Calculated properties

| Formula | Space group | System | Functional | Remark | Ea for diffusion at constant cv [eV] |
|---|---|---|---|---|---|
| MoP (molybdenum monophosphide) | P-6m2 | vacancy-assisted Pd migration, substitutional on the P site, paired with V_P | PBEsol on r2SCAN geometries | the same calculation in r2SCAN missed its lab check | 1.69 |
| NbC (niobium(IV) carbide) | Fm-3m | vacancy-assisted In migration, substitutional on the C site, paired with V_C | r²SCAN | this method missed its lab check | 2.80 |